Calculated properties

hybrid DFT (HSE06) gives Sr substituting for Sc in Sc2IrO6 in P42/mnm (1 in 8) (remark: doubtful: it includes the strain energy of another functional's geometry) a substitution energy of 5.0 eV.
HSE12s predicts that Co2NiW in No. 119 has a theoretical bandgap energy of 0.0 eV.
DFT (PBEsol) gives a (101)-oriented AlGa2Ir3 surface in No. 123 (8.6 Å slab) a density of states N(E) averaged over approximately EF ± 0.2 eV of 0.350 states/eV per atom.
DFT (PBEsol) gives the (110) surface of NbCoNiAl in F-43m (8.3 Å film) a density of states N(E) averaged over approximately EF ± 0.2 eV of 0.889 states/eV per atom, a maximum site-projected spin moment of 0.000 Bohr magnetons and a spin polarisation near the Fermi level of -1.99 %.
hybrid DFT (HSE06) predicts that a film, in (100) orientation, of AgFe2Pd8 (around 13 Å in thickness, indices relative to the ordered structure's axes) has a magnetization M of 0.9 Bohr magnetons per atom.
DFT (r2SCAN) gives a (10-11)-oriented Cu2MgSe2 surface in No. 166 (10.0 Å slab) a valence band maximum below the vacuum level of 4.9 eV.
DFT (r2SCAN) predicts that the (11-20) surface of MgGa in P-6m2 (7.9 Å film) has an E_vac − EF of 3.1 eV.
DFT (PBEsol) gives a neutral C vacancy (next to 6 Zr) in Hf3Zr3C2N4 in P3m1 (36-atom cell) a density of states N(E) averaged over approximately EF ± 0.4 eV of 0.268 states/eV per atom.
DFT (r2SCAN) predicts that Nb substituting for Zr (next to 4 Hf, 4 Zn and 4 Zr) in HfZr4Zn3 in P4/mmm (1 in 16) has a density of states N(E) averaged over approximately EF ± 0.4 eV of 0.756 states/eV per atom.
DFT (r2SCAN) predicts that a (110)-oriented Mg13Mn surface in No. 12 (14.2 Å slab) (remark: not the ground state) has a density of states N(E) averaged over approximately EF ± 0.2 eV of 0.458 states/eV per atom and a maximum site-projected spin moment of 3.886 Bohr magnetons.
vdW-DF-C09 predicts that the (10-11) surface of Ir4Rh in R-3m (4.7 Å film) has an E_vac − EF of 5.1 eV.
r²SCAN+D3(BJ) predicts that substitutional antimony on the sulfur site (site 4 of 7) in NbS7SeW3 in No. 8 (site fraction 1/14) has a density of states N(E) averaged over approximately EF ± 0.4 eV of 0.264 states/eV per atom.